Calculated properties

crystal & space group & case & functional & remark & result \\
\hline
cobalt disilicide & - & (375)-oriented surface, fluorite-type, no reconstruction, stepped surface with (111) terraces ending in a full Si-Co-Si layer, edge termination ranked most stable by PBEsol at the midpoint of the chemical potential range, minimum coordination number 5 (on Si), 1 extra Si atom per period with respect to the crystal and its terraces & PBEsol & not checked against measurements & work function 4.97 eV \\
gas-phase dissociative electron attachment e⁻ + BEt2 → BEt + C2H5⁻ & - & - & r²SCAN-D4//ωB97X-D3(BJ) & not checked against measurements & thermochemical threshold energy at 0 K 3.72 eV \\
H/Ge(001)-(2×1), H-covered everywhere but the reaction site & - & reaction SiH2CH3* → SiH* + CH4(g) (elimination from an adsorbed fragment; the group's CH3 leaves with one of its own H atoms) at the two atoms of one dimer (Ge-SiH2CH3 and Ge-H), 2.56 nm² simulation cell & transition-state theory on ωB97M-V//r²SCAN+rVV10 with a CCSD(T) cluster correction & not checked against measurements & log10 of the rate constant of crossing the barrier in s⁻¹ (from the start of the path, 300 °C) -12.2; log10 of the rate constant of crossing the barrier in s⁻¹ (from the start of the path, 400 °C) -8.4; log10 of the rate constant of crossing the barrier in s⁻¹ (from the start of the path, 500 °C) -5.6 \\
dissociation of adsorbed PO into adsorbed O and P on the Al-terminated γ-TiAl(110) surface & - & - & RPBE//rev-vdW-DF2 & - & activation barrier from the adsorbed reactant 0.02 eV \\
a-InGaZnO$_4$ (6.9 OH/nm²) & - & surface Ga atom (bonded to 5 O; 4.4 Å below the adsorbate-free surface's top heavy atom) beside intact adsorbed AlMe2Cl, coverage = 0.86/nm2 & r²SCAN ΔSCF on r²SCAN+rVV10 geometries & its lab check passed, but had no case like this; one small patch, and a learned potential made the glass; the surface is metastable, as it has a lower form; its calibration, in a metal, may not carry over; a bond of the surface opens & core-level Ga 2p3/2 binding energy (from the vacuum level of the adsorbate-free surface, calibrated to one measured line) 1122.01 eV \\
N in place of one Mo atom 4.4 Å below the Mo(110) surface & - & N relaxes off the site & r²SCAN+rVV10 on rescaled rev-vdW-DF2 geometries & the same calculation in rev-vdW-DF2 missed its lab check on pure metals & substitution energy (N taken from gaseous NH3 minus 3/2 H2, Mo returned to solid Mo) 2.60 eV \\
gas-phase negative ion formation via e⁻ + CoF(CO)$_2$ → Co(CO)$_2$⁻ + F & - & - & ωB97M-V//ωB97X-D3(BJ) & not checked against measurements; a ground state's spin is unsure; spin-contaminated & thermochemical threshold energy at 0 K 4.00 eV \\
ordinary Si-Si bond close to the interface of SiO$_2$ with Si$_{0.5}$Ge$_{0.5}$(001) coherently strained to Si & - & 1.6 Å into the Si0.5Ge0.5 from interface 1, total charge +1, reaction: Si-H-Si → Si-Si + H on a nearby anion & r²SCAN + harmonic transition-state theory & one path at one site in one model; the products have a lower arrangement; only H's modes are counted; no tunnelling; not checked against measurements & kinetic isotope effect on the reverse rate, hydrogen over deuterium (at 125 °C) 5.0; kinetic isotope effect on the reverse rate, hydrogen over deuterium (at 400 °C) 2.7 \\
H⁺ release from aqueous [Sn(OH)(H$_2$O)$_3$]⁺ with elimination of H$_2$O to form dissolved [Sn(OH)$_2$(H$_2$O)] & - & - & ωB97M-V/SMD//B3LYP-D4 with 12 explicit outer waters & this method missed its lab check; the method's mean absolute error on like measurements is 1.6 log units & pKa at 25 °C 6.2; standard Gibbs energy of reaction at 25 °C 35.5 kJ/mol \\
ligand redistribution MoCl$_4$(g) + Si$_2$H$_6$(g) → MoHCl$_3$(g) + SiH$_3$SiH$_2$Cl(g) & - & - & CCSD(T)//ωB97X-D3(BJ) & not checked against measurements; its basis overbinds saddles with such heavy atoms, so the barrier is probably too low & activation enthalpy at 298 K (from separated reactants, triplet path) 91.0 kJ/mol \\
hydroxylated α-cristobalite SiO$_2$(101) (single silanols, 4.9 OH/nm²) & - & C atom (in C10H24N3W; bonded to 3 H and C; one of 6 alike) of the adsorbed product of the step O-H* + W(NtBu)2(NMe2)2 → O-W(NtBu)2(NMe2)* + HNMe2, coverage = 0.61/nm2 & PBEsol ΔSCF on r²SCAN+rVV10 geometries & not checked against measurements; the product may have lower forms & core-level C 1s binding-energy shift (relative to C bonded to 3 H and C in gaseous W(NtBu)2(NMe2)2) -0.05 eV \\
SiH3(NMe2) adsorbed on Si0.5Ge0.5(100)-(2×1), with one H on each dimer atom & - & coverage 0.82 per nm², intact & RPA@PBEsol//r²SCAN+rVV10 & not checked against measurements; one random arrangement of the alloy & adsorption energy (negative if bound) -0.28 eV \\
gas-phase negative ion formation via e⁻ + SiF$_3$ → SiF$_2$⁻ + F & - & - & ωB97M-V//ωB97X-D3(BJ) & not checked against measurements & thermochemical threshold energy at 0 K 4.07 eV \\
Ru substituting for Ni at the Σ3 (112)[1-10] symmetric tilt grain boundary in CsCl-type NiAl & - & one solute atom per 0.80 nm² & RPBE & not checked against measurements & segregation energy from a substitutional site in bulk NiAl (negative if bound) (most stable site) -0.11 eV \\
aqueous cleavage of the Si-N bond of Si(SiH3)(NH2)2-NHSiH3 (a cluster model of silicon-rich nitride) by water & - & model with 3 extra explicit waters, reacting associatively in pure water & r²SCAN-D4/SMD//B3LYP-D4 & this method missed its lab check; the change with temperature is unreliable; ωB97M-V's Si-N barriers are far below those from measured etch rates & log10 of the Eyring rate per bond in s⁻¹ (80 °C, in pure water) 2.3; log10 of the Eyring rate per bond in s⁻¹ (160 °C, in pure water) 2.6 \\
wz-AlN with B on 25% of all cation sites, ordered into alternate cation layers along c & - & mechanically free, Al$_{36}$B$_{12}$N$_{48}$ cell, homogeneous polarity inversion along the layered hexagonal pathway & r²SCAN+rVV10 & this method missed its lab check; real films switch at far lower fields & intrinsic coercive field from the path's steepest slope (forward) 69.7 MV/cm; intrinsic coercive field from the path's steepest slope (backward) 65.2 MV/cm \\
an adlayer of Cp on Ru(10-15) & - & 1.69 nm² cell & rev-vdW-DF2 & - & work function (2.4 per nm²) 3.79 eV; mean Bader charge per adsorbate (2.4 per nm²) -0.42 e; work function (3.0 per nm²) 3.72 eV; mean Bader charge per adsorbate (3.0 per nm²) -0.48 e; work function (3.5 per nm²) 3.79 eV; mean Bader charge per adsorbate (3.5 per nm²) -0.49 e \\
reaction Ir(acac)(CO)* → Ir(acac)* + CO* on Ir(111) & - & acac: acetylacetonate & harmonic transition-state theory on RPBE//rev-vdW-DF2 & - & log10 of the forward rate constant in s⁻¹ (200 °C) 3.3; log10 of the forward rate constant in s⁻¹ (300 °C) 4.8; log10 of the forward rate constant in s⁻¹ (400 °C) 5.9; log10 of the backward rate constant in s⁻¹ (300 °C, per site at unit coverages) 8.9 \\
LiPdAl$_2$ & Fm-3m, No. 225 & - & PBEsol + Boltzmann transport with electron-phonon scattering & the same calculation in r2SCAN missed its lab check on Hall coefficients for a constant mean free path & ordinary weak-field Hall coefficient at 295 K (negative if electron-like) 1.77 ×10⁻¹⁰ m³/C; phonon-limited Hall mobility at 295 K 31 cm²/(V s) \\
4H-SiC & P63mc & C on Si's site next to interstitial C, 4H polytype, charge +2, Cs symmetry & RPBE at r²SCAN's lattice & - & bond length C-C (the shortest at the defect) 1.409 Å \\
dissociation of an isolated ZnClI molecule into ZnCl and I⁻ upon capture of a free electron & - & - & CCSD(T)//ωB97X-D3(BJ) & not checked against measurements & thermochemical threshold energy at 0 K 0.36 eV \\
gas-phase dissociative ionization e⁻ + Si(SiMe3)Cl3 → SiCl3 + SiMe3⁺ + 2 e⁻ & - & - & B2GP-PLYP-D3(BJ)//ωB97X-D3(BJ) & not checked against measurements & thermochemical threshold energy at 0 K 9.74 eV \\
beta-Ga2O3 & C2/m & Si on Ga's site next to interstitial O, charge +1, on the Ga site with 4 O at 1.84 to 1.87 Å and the O site with 3 Ga at 1.84 to 1.94 Å & r2SCAN & - & Bader charge of Ga (one atom 3.0 Å from the defect's centre, the higher in value of 2 sorts there) 2.00 e; Bader charge of Ga (mean over 2 atoms 3.2 Å from the defect's centre) 2.00 e; Bader charge of Ga (mean over 2 atoms 3.7 Å from the defect's centre) 1.91 e; Bader charge of O (one atom 3.8 Å from the defect's centre) -1.30 e; Bader charge of Ga (one atom 3.9 Å from the defect's centre) 2.00 e \\
a-InGaZnO (In:Ga:Zn = 4:1:1) & - & O atom (neighbours Ga at 1.85 Å (which has 4 O), In at 2.16 Å (6 O), In at 2.16 Å (5 O); 2.09 Å from the defect) at an O vacancy (charge +2; the missing O was bonded to 2 In and 1 Ga; nearest metals In at 2.1 Å, In at 2.2 Å, Ga at 2.2 Å, In at 3.2 Å and In at 3.9 Å), broadened by 1 eV, energy scale aligned to the experimental peak of ZnO & r²SCAN with a full core hole & such values missed their lab check; a learned potential made the glass & onset of the O K-edge absorption (where the cross-section reaches 0.25 Mb) 531.86 eV; centroid of the O K-edge absorption (over 528 to 548 eV) 538.16 eV; peak energy of the O K-edge absorption (1st of 4 peaks) 533.5 eV; peak energy of the O K-edge absorption (2nd of 4 peaks) 536.2 eV; peak energy of the O K-edge absorption (3rd of 4 peaks) 538.2 eV; peak energy of the O K-edge absorption (4th of 4 peaks) 543.1 eV \\
gaseous MoCl4(PMe3)2⁺ & - & doublet, cation of: tetrachlorobis(trimethylphosphine)molybdenum & ωB97X-D3(BJ) & - & largest Cl-Mo-P angle 137 degrees; P-Mo-P angle 140 degrees \\
the reaction Si(CH3)2(OC(CH3)(CHC(CH3)(O)))* → acac* + Si(CH3)2* on Ni(111) & - & acac: acetylacetonate & harmonic transition-state theory on optB88-vdW//rev-vdW-DF2 & the same calculation in rev-vdW-DF2 missed its lab check on barriers & log10 of the forward rate constant in s⁻¹ (200 °C) 6.9; log10 of the forward rate constant in s⁻¹ (300 °C) 8.0; log10 of the forward rate constant in s⁻¹ (400 °C) 8.8; log10 of the backward rate constant in s⁻¹ (300 °C, per site at unit coverages) 10.2 \\
gaseous Ir(O2CH) & - & name: (formato)iridium & ωB97X-D3(BJ) & a ground state's spin is unsure & Hirshfeld charge on the Ir atom 0.24 e; Hirshfeld charge on the formato ligand -0.24 e; Hirshfeld spin population on the Ir atom 1.85; Hirshfeld spin population on the formato ligand 0.15 \\
loss of one H atom from adsorbed CH$_3$C(CH$_2$)NCCHN to the Co/Si-terminated CoSi(100) surface, leaving CH$_3$C(CH)NCCHN* and H* & - & - & rev-vdW-DF2 & this method missed its lab check & activation barrier from the adsorbed reactant 0.75 eV \\
wz-GaN:Mg,Ti with 12.5% Mg and 12.5% Ti as percentages of all cation sites & - & unstressed, one Ga$_{36}$Mg$_6$Ti$_6$N$_{48}$ SQS, uniform polarity inversion across the flat-layer hexagonal state & PBEsol & the same calculation in r2SCAN+rVV10 missed its lab check; real films switch at far lower fields & intrinsic coercive field from the path's steepest slope (forward) 25.8 MV/cm; intrinsic coercive field from the path's steepest slope (backward) 26.7 MV/cm \\
polar orthorhombic (Pca21) Hf0.5Zr0.5O2 with La on 6.25% of the cation sites and compensating vacancies on 1.56% of the O sites & - & (111) film at 0% biaxial strain, one quasi-random Hf15Zr15La2O63 cell & r²SCAN+rVV10 & - & effective coordination number of O 3.3; mean bond length of O 2.142 Å \\
HF$_2$⁻ attack on the phosphosilicate glass (PSG) model cluster SiF$_3$-OPO(OH)$_2$ in water with rupture of the Si–O bond & - & extra explicit waters: 3, etchant: 1 M, mechanism: associative & ωB97M-V/SMD//B3LYP-D4 & this method missed its lab check & electronic energy of the third intermediate relative to the separated reactants (adduct) -163.1 kJ/mol; electronic energy of the fourth transition state relative to the separated reactants (Si-O breaks and H transfer) -123.8 kJ/mol; electronic energy of the fourth intermediate relative to the separated reactants (adduct) -147.4 kJ/mol; electronic energy of the fifth transition state relative to the separated reactants (Si-F forms and H transfer) -132.0 kJ/mol; electronic energy of the fifth intermediate relative to the separated reactants (adduct) -194.8 kJ/mol; electronic energy of the sixth transition state relative to the separated reactants (Si-O breaks) -153.8 kJ/mol \\
the gas-phase reaction H2O + Si(OCH3)(OSiH3)3 → CH3OH + Si(OH)(OSiH3)3 & - & second reactant: a molecular model of a methoxy group; surface modeled: silica & ωB97M-V//ωB97X-D3(BJ) & not checked against measurements & reaction enthalpy at 298 K 5.6 kJ/mol; Gibbs energy of reaction at 100 °C and 1 bar -0.8 kJ/mol; Gibbs energy of reaction at 200 °C and 1 bar -3.1 kJ/mol; Gibbs energy of reaction at 300 °C and 1 bar -5.4 kJ/mol; Gibbs energy of reaction at 400 °C and 1 bar -7.9 kJ/mol \\